Simulation summary

formula, case, method, remark, result
"chlorinated monoclinic-phase HfO2(-111), 2.3 nm⁻² terminal Cl plus 6.9 nm⁻² bridging Cl", "one impact of a neutral 15 eV Ar atom, impinging along the normal, 0.1 Å off the middle of the widest gap between top atoms, lateral distances 0.14 Å to O sitting 0.6 Å below the top and 1.89 Å to Hf sitting 0.1 Å below the top, 0 K slab, when the force on the projectile peaks", r2SCAN molecular dynamics, "the total energy wasn't well conserved; one trajectory, not a mean", projectile kinetic energy Ek 2.46 eV
clean Mo(110) surface, "one impact of a neutral 25 eV Kr atom, at normal incidence, aiming point 0.1 Å from the highest Mo atom, line of incidence 0.10 Å from surface Mo and 1.47 Å from Mo at a depth of 2.1 Å, substrate at 0 K, depths relative to the highest substrate atom, positive into the substrate", r2SCAN molecular dynamics, "one trajectory, not a mean", projectile kinetic energy Ek at time 1.3 fs 25.04 eV; projectile kinetic energy Ek at time 9.8 fs 25.05 eV; projectile kinetic energy Ek at time 18.4 fs 24.98 eV; projectile kinetic energy Ek at time 27 fs 23.93 eV; projectile kinetic energy Ek at time 36.4 fs 13.01 eV; projectile kinetic energy Ek at time 41 fs 3.68 eV